gas-phase reaction MoF4 → MoF3 + F by a collision-limit estimate on ωB97M-V//PBE0-D3(BJ) (remark: not checked against measurements) => log10 of the upper limit to the high-pressure-limit rate constant (s⁻¹) at 200 °C -31.2, log10 of the upper limit to the high-pressure-limit rate constant (s⁻¹) at 300 °C -22.8, log10 of the upper limit to the high-pressure-limit rate constant (s⁻¹) at 400 °C -16.9
Ru(0001) surface with a 1/4 ML p(2×2) oxygen adlayer in hcp hollow sites, surface Ru atom (bonded to O and 9 Ru, and to Cl of the adsorbate; 1.1 Å below the adsorbate-free surface's top heavy atom; one of 2 alike) beside intact adsorbed HfCl4, coverage = 0.99/nm2 by PBEsol ΔSCF on r²SCAN+rVV10 geometries (remark: its lab check passed, but had no case like this) => Ru 3d5/2 BE (vs. E_F, one-point calibration to experiment) 280.06 eV, ΔE_B(Ru 3d5/2) relative to the substrate line 0.07 eV
zinc-blende InAs (space group F-43m), vacancy on In's site, charge -3, no free-carrier scattering by HSE06 (partly with r²SCAN force constants) + T-matrix and Boltzmann transport (remark: the same calculation in r2SCAN missed its lab check on dopants that give free carriers; the defect's scattering is probably a little low; from a small supercell, whose images affect the defect strongly; a lower structure may have been missed; this charge state may not be the stable one) => 300 K lattice thermal conductivity at a defect density of 1E17 cm-3 27.1 W/m·K, lattice component of the thermal conductivity at 300 K with 1 × 10¹⁸ defects per cm³ 26.0 W/m·K, κ_lat(300 K) at a defect concentration of 1×10¹⁹ cm⁻³ 19.9 W/m·K, lattice thermal conductivity (LTC) with 1 × 10^20 defects/cm^3 at T = 300 K 9.38 W/m·K, phonon thermal conductivity at 300 K and a defect density of 1 × 10²¹ cm⁻³ 3.59 W/m·K
an isolated pair of neutral W and Au atoms, lowest electronic state found, spin-unrestricted by scalar-relativistic r²SCAN => spin-squared expectation value ⟨S²⟩ at 1.6 Å 8.77, spin-squared expectation value ⟨S²⟩ at 1.8 Å 8.78, spin-squared expectation value ⟨S²⟩ at 2 Å 8.77, spin-squared expectation value ⟨S²⟩ at 2.2 Å 8.77, spin-squared expectation value ⟨S²⟩ at 2.4 Å 8.77
gas-phase reaction TeH(SiH3) → TeH + SiH3 by a collision-limit estimate on PBE0-D3(BJ) (remark: not checked against measurements; spin-orbit coupling is treated only roughly) => log10 of the upper limit to the high-pressure-limit rate constant (s⁻¹) at 200 °C -11.7, log10 of the upper limit to the high-pressure-limit rate constant (s⁻¹) at 300 °C -6.8, log10 of the upper limit to the high-pressure-limit rate constant (s⁻¹) at 400 °C -3.3
gaseous tetrakis(diethylamido)titanium (Ti(NEt2)4), C atom (bonded to 2 H, N and C; one of 8 alike), isolated molecule by PBEsol ΔSCF on r²SCAN+rVV10 geometries => C 1s photoelectron peak position on a vacuum-referenced binding-energy scale calibrated with one experimental line 290.65 eV, XPS chemical shift of C 1s vs. C bonded to 4 H in CH4(g) -0.19 eV
OH-terminated α-cristobalite SiO2(101), 4.9 single SiOH/nm², reaction O-H* + MoCl5 → O-MoCl4* + HCl (first ligand exchange), surface cell area 1.63 nm² by HSE06-D3(BJ)//r²SCAN+rVV10 with a CCSD(T) cluster correction (remark: r2SCAN+rVV10 missed its lab check on barriers) => activation barrier from the adsorbed state 0.55 eV, apparent activation energy (TS relative to the separated reactants) -0.50 eV, ΔE‡_rev (referenced to an intermediate) 0.61 eV, overall activation energy, largest rise from any state to a later one, with desorption included 0.55 eV
an isolated pair of neutral Fe and Cd atoms, lowest electronic state found, the interaction energy over the bare nuclei's repulsion by scalar-relativistic r²SCAN (remark: not checked against measurements) => screening function at an interatomic distance of 2.2 Å 2.84e-05, screening function at an interatomic distance of 2.4 Å -2.67e-05, screening function at an interatomic distance of 2.6 Å -4.7e-05
H2S on the hydroxylated (001) facet of monoclinic-phase HfO2 bearing 7.6 bridging OH nm⁻², adsorbed without dissociation, 0.95/nm² by rev-vdW-DF2//r²SCAN+rVV10 (remark: not checked against measurements) => energy of adsorption, negative when adsorption is favorable -0.55 eV
gaseous SiMe3(NH2)⁺, doublet, cation of: aminotrimethylsilane by ωB97X-D3(BJ) => highest spin population of a single coordinated methyl group from Hirshfeld analysis 0.13, Hirshfeld spin population on the NH2 ligand 0.80
wurtzite-structure GaN containing 8.33 at.% lithium and 8.33 at.% phosphorus relative to total cations, zero stress, single Ga40Li4P4N48 SQS, monodomain state by r²SCAN+rVV10 => clamped-ion C33 451 GPa
ZnInGaO4 (space group R3m), Ag on Zn's site by DFT (r2SCAN) => Bader charge on Ag for defect charge state q = +1 1.14 e, Bader charge on Ag for defect charge state q = 0 0.94 e, Bader charge on Ag for defect charge state q = -1 0.58 e
amorphous Ti35Al15N50 with one Ti atom replaced by Mo, mean of the per-site values by RPBE on r²SCAN geometries (remark: not checked against measurements; a learned potential made the glass; some hops differ from the host atom's; sites were chosen for an easy hop of the host's atom) => solute–vacancy binding energy for an adjacent Ti vacancy (positive = attraction) -0.07 eV
tetragonal (P42/nmc) HfO2 with Si on 12.5% of the cation sites, with the dopants filling adjacent cation planes in turn, normal to the polar phase's a axis, stress-free, Hf28Si4O64 cell by DFT (r2SCAN) (remark: the same calculation in r2SCAN+rVV10 missed its lab check; the tetragonal cell is distorted, and is tetragonal only on average) => mean static dielectric constant at fixed strain 28.8, lowest principal static κ at fixed strain 17.9, middle eigenvalue of the static dielectric tensor at fixed strain 33.9, highest principal static relative permittivity at constant strain 34.5
bond scission of adsorbed RhCl(PF3) that gives Rh(PF3)* and Cl* on rhodium (211) by RPBE//rev-vdW-DF2 => intrinsic activation energy of the surface step, from the adsorbed reactant 0.01 eV
the reaction Ta((CH3)3CN)(N(CH3)2)* → Ta(N(CH3)2)* + (CH3)3CN* on Al-terminated Al3Ta(110) by harmonic transition-state theory on r²SCAN+rVV10//rev-vdW-DF2 (remark: the same calculation in rev-vdW-DF2 missed its lab check on barriers) => log10(k_f/s⁻¹) at 200 °C -6.7, log10(k_f/s⁻¹) at 300 °C -3.3, log10(k_f/s⁻¹) at 400 °C -0.8, log₁₀(k_−1/s⁻¹), reverse step, per site with θ = 1 for each reacting adsorbate, T = 300 °C 5.4
layered perovskite Sr2TiO4 (Ruddlesden-Popper type) with Hf occupying 1 of the Ti sites in every 4 formula units, P4/m symmetry, relaxed to zero stress, a ≤ b along the ideal RP parent axes by DFT-PBEsol (remark: the same calculation in r2SCAN+rVV10 missed its lab check) => ω_soft (E ∥ a) 60 cm-1, soft-mode frequency along the b axis 60 cm-1, soft phonon frequency for polarization along c 206 cm-1, Δε_soft/ε_ion along a 0.24, proportion of the ionic dielectric response along b arising from the soft phonon 0.24, soft-mode fraction of the ionic dielectric constant along c 0.18
decomposition of the PF adsorbate to F and P adatoms on molybdenum (110) by optB88-vdW//rev-vdW-DF2 (remark: the same calculation in rev-vdW-DF2 missed its lab check) => intrinsic activation energy of the surface step, from the adsorbed reactant 0.48 eV
the reaction Rh(C2H5)(CO)2* → Rh(CO)2* + C2H5* on Al/Rh-terminated RhAl(110) by r²SCAN+rVV10//rev-vdW-DF2 (remark: the same calculation in rev-vdW-DF2 missed its lab check) => intrinsic activation energy of the surface step, from the adsorbed reactant 0.69 eV
cubic Al (aluminum) (space group No. 225), (465) face, stepped surface with (111) terraces, unreconstructed by r²SCAN+rVV10 on rescaled PBEsol geometries (remark: not checked against measurements) => WF 4.2 eV [experiment: Al (fcc, Fm-3m): work function 4.19 eV]
(100) surface of HfF4 with one extra HfF4 unit, reaction Hf* + 4 F* + SiBr4(g) → HfF3Br(g) + SiFBr3(g) at the added Hf atom (originally bonded to 6 F), surface unit cell of 1.52 nm² by r²SCAN+rVV10 (remark: this method missed its lab check on which materials etch) => overall reaction energy, normalised to the number of atoms removed 1.74 eV
polar Pca2₁ phase of ZrO2 with 3.12 cat.% Ca and compensating vacancies on 1.56% of O sites, (111) film, +1% biaxial strain, one Zr31CaO63 SQS, lowest-barrier unconstrained switching path found, 32 f.u. by DFT (r2SCAN) (remark: not checked against measurements) => ferroelectric switching barrier 22.3 meV per formula unit
SnO2 (space group P42/mnm) with 1.04% of the O atoms replaced by F (5.7×10²⁰ cm⁻³), periodic array of neutral dopants, at the undoped r2SCAN lattice, site symmetry mm2 by DFT (r2SCAN) (remark: not checked against measurements) => ⟨d_NN⟩ around F 2.201 Å, minimum nearest-neighbour distance of F 2.178 Å, longest F nearest-neighbor bond length 2.212 Å, displacement of the F atom from its ideal lattice site 0.02 Å, mean bond distance between the atom to be replaced and its first neighbours in the perfect host crystal 2.064 Å
gas-phase dissociative electron attachment e⁻ + LaHEt2 → LaEt2⁻ (rearranged) + H by PBE0-D3(BJ)//ωB97X-D3(BJ) (remark: not checked against measurements) => thermodynamic threshold energy at 0 K 2.37 eV
gas-phase reaction Mo(OH)5 → Mo(OH)4 + OH by ωB97M-V//PBE0-D3(BJ) (remark: not checked against measurements) => bond dissociation enthalpy (BDE) at 298 K 344.1 kJ/mol, reaction free energy at 298 K and 1 bar 292 kJ/mol, reaction free energy at 500 K and 1 bar 257 kJ/mol, reaction free energy at 700 K and 1 bar 223 kJ/mol
bare W(110), reaction MoCl5 → MoCl5* (between the inhibitors) at a full inhibitor layer of ethanol (bound by EtOH → C2H5O* + ½ H2; 6.7 per nm²), less one molecule per cell,, 1.48 nm² cell, gas at 10 Pa by transition-state theory on r²SCAN+rVV10 (remark: not checked against measurements; each molecule is taken to wait as the bound ion; from a constrained structure, not a true saddle; the adsorbed precursor is ionized, so this holds only at about one per cell; the inhibitors move aside, over an unknown barrier; the reference layer relaxed to a lower form; the top may be a constrained point on the way into the layer; with estimated vibrations) => log10 of the net turnover frequency in s⁻¹ at 250 °C, neglecting competing reactions 3.5, log10 of the net turnover frequency in s⁻¹ at 400 °C, neglecting competing reactions 4.1, log10 of the net turnover frequency in s⁻¹ at 550 °C, neglecting competing reactions 4.0
isolated Sb atom on a suspended pristine 1T-PtSe2 monolayer by rev-vdW-DF2 on r²SCAN+rVV10 geometries (remark: the same calculation in r2SCAN+rVV10 missed its lab check; may not be converged; a lower state that displaces an atom of the sheet isn't counted) => E_sheet + E_free atom − E_sheet+atom at the most stable site 1.26 eV
hexagonal MoP (molybdenum phosphide) (space group No. 187), unsupported 3.02-nm-thick nanosheet with (0001) faces, made, 19 atomic layers thick, Mo-terminated top and bottom, current in the [11-20] direction at 300 K by DFT (r2SCAN) (remark: not checked against measurements) => ballistic conductance per unit width at E − E_F = -0.2 eV 21.9 G₀/nm, ballistic conductance per unit width at E − E_F = -0.1 eV 23.0 G₀/nm, ballistic conductance per unit width at E − E_F = +0.1 eV 20.1 G₀/nm, ballistic conductance per unit width at E − E_F = +0.2 eV 19.8 G₀/nm
interstitial hydrogen in amorphous indium gallium zinc oxide (In:Ga:Zn = 5:1:6), number of atoms: 162, sample index: 7, Fermi level: CBM, reference: ½H2 by HSE06 (relaxed in HSE06) (remark: a learned potential made the glass; not checked against measurements; includes a lasting rearrangement of the glass) => ΔE_f of OH adjacent to two trapped electrons at its lowest-energy site (q = -1) -0.19 eV
a-TiO2 with an OH site density of 4.1 sites/nm², reaction O-H* + Hf(NO3)4 → O-Hf(NO3)3* + HNO3, 10 Pa gas pressure, 1.46 nm² cell by transition-state theory on optB88-vdW//r²SCAN+rVV10 (remark: not checked against measurements; one patch of a glass that a learned potential made) => Arrhenius desorption energy E_des of the gaseous product, T = 250 °C 0.77 eV, base-10 logarithm of the product desorption rate constant in s⁻¹ at 250 °C 10.7
bare Si(100) in the p(2×2) buckled-dimer reconstruction by r²SCAN ΔSCF on r²SCAN+rVV10 geometries => bulk-like Si 2p3/2 binding energy at about 4 Å depth (vacuum-level reference, calibrated using one measured line) 104.24 eV
Lu5Ni2In4 (space group Pbam), r2SCAN structure, axes c < a < b by r²SCAN + SOC => product of bulk resistivity and electron mean free path for current along a, with constant mean free path 26.2 ×10⁻¹⁶ Ω m², product of bulk resistivity and electron mean free path for current along b, with constant mean free path 49.4 ×10⁻¹⁶ Ω m², c-axis ρ₀λ figure of merit in the constant-mean-free-path approximation 12.4 ×10⁻¹⁶ Ω m², ρ_0λ from the directionally averaged conductivity in the constant-mean-free-path approximation 21.6 ×10⁻¹⁶ Ω m²